{"compound": "Y2Pd2Si3", "space_group": "Cmcm", "method": "r2SCAN", "electrons per atom (filled shells, Y 4d)": 2.2, "band centre from the Fermi level (filled shells, Y 4d) [eV]": -2.71, "electrons per atom (filled shells, Pd 4d)": 9.2, "band centre from the Fermi level (filled shells, Pd 4d) [eV]": -3.85, "electrons per atom (filled shells, Si 3p)": 2.9, "band centre from the Fermi level (filled shells, Si 3p) [eV]": -3.47}
{"compound": "Cd2HgMg6", "space_group": "P-62m", "method": "r2SCAN", "states at the Fermi level [per eV per atom]": 0.28}
{"compound": "Ge2PtY2", "space_group": "P4/mbm", "method": "r2SCAN", "states at the Fermi level [per eV per atom]": 0.42}
{"compound": "Ba2SiSe3S", "space_group": "P21/m", "method": "r2SCAN+rVV10", "electron density of states mass [m_e]": 1.5, "effective density of conduction states at 300 K [per cm³]": 4.6e+19, "distance to the next conduction band [eV]": 0.15, "hole mass [m_e]": 0.64, "hole density of states mass [m_e]": 2.2, "effective density of valence states at 300 K [per cm³]": 8.2e+19}
{"compound": "Ge4IrLa2Pd3", "space_group": "P-4m2", "method": "r2SCAN", "interband ε2 (0.5 eV)": 65, "interband ε2 (0.75 eV)": 50, "interband ε2 (1 eV)": 28, "interband ε2 (1.25 eV)": 22, "interband ε2 (1.5 eV)": 18, "interband ε2 (2 eV)": 14}
{"compound": "Ga2YZn3", "space_group": "Immm", "method": "r2SCAN", "states at the Fermi level [per eV per atom]": 0.22}
{"compound": "CsLaS4Ti", "space_group": "P212121", "method": "r2SCAN+rVV10", "volume [Å³ per atom]": 29.7}
{"compound": "OSc2Sn2Ti2", "space_group": "I4/mmm", "method": "r2SCAN", "field gradient Vzz (Sc) [×10²¹ V/m²]": -0.85, "field gradient's asymmetry (Sc)": 0.14, "quadrupole coupling size (Sc) [MHz]": 4.50, "highest NQR line (Sc) [MHz]": 0.963, "field gradient Vzz (Ti) [×10²¹ V/m²]": -1.92, "field gradient's asymmetry (Ti)": 0.67}
{"compound": "Cu6Eu2P5", "space_group": "I4/mmm", "method": "r2SCAN", "wavelength (dip in reflectance) [nm]": 720, "reflectance (dip in reflectance) [%]": 36}
{"compound": "CrIrRhW", "space_group": "Pmmm", "system": "193Ir nuclear gamma resonance (NGR) spectrum", "method": "r2SCAN", "isomer shift against Ir metal (Ir) [mm/s]": 1.25}
{"compound": "Rh2P", "space_group": "Fm-3m", "method": "r2SCAN", "remark": "metallic, and in good metals electrons carry most of the heat", "electronic thermal conductivity by Wiedemann Franz at 300 K [W/(m K)]": 190, "bulk over shear modulus": 2.66, "longitudinal sound speed [km/s]": 6.28, "transverse sound speed [km/s]": 3.14, "mean sound speed [km/s]": 3.52, "Debye temperature [K]": 436, "minimum lattice thermal conductivity [W/(m K)]": 1.2}
{"compound": "Na2TiSi4O11·2H2O", "space_group": "P21/c", "method": "r2SCAN", "energy above hull [meV/atom]": 0.0, "cohesive energy [eV/atom]": 5.47, "density [g/cm³]": 2.61}
{"compound": "Cr2NbO24P6Ti3", "space_group": "P1", "method": "r2SCAN+U", "mean Bader charge (Cr) [e]": 1.58, "mean Bader charge (Ti) [e]": 2.18, "mean Bader charge (Nb) [e]": 2.94, "mean Bader charge (P) [e]": 3.90, "mean Bader charge (O) [e]": -1.50}
{"compound": "O8P2Sr3", "space_group": "Cmce", "method": "r2SCAN shifted to the HSE06 gap", "refractive index at long wavelengths": 1.62, "electronic permittivity": 2.64, "refractive index at 589 nm": 1.64, "birefringence at long wavelengths": 0.019, "birefringence at 589 nm": 0.020, "Abbe number": 73}
{"compound": "RbIrCdIn2", "space_group": "P4/mmm", "method": "r2SCAN", "interband ε2 (3 eV)": 13, "interband ε2 (5 eV)": 5.2}
{"compound": "InZrTe", "space_group": "I4/mmm", "method": "r2SCAN", "nearest neighbours (In–In) [Å]": 2.87, "nearest neighbours (Zr–Te) [Å]": 3.04}